First-principles data

SiBr4 + HI → SiBr3I + HBr (gas-phase protonolysis)
functional: r2SCAN-D4//ωB97X-D3(BJ)
reaction enthalpy at 298 K: 11.7 kJ/mol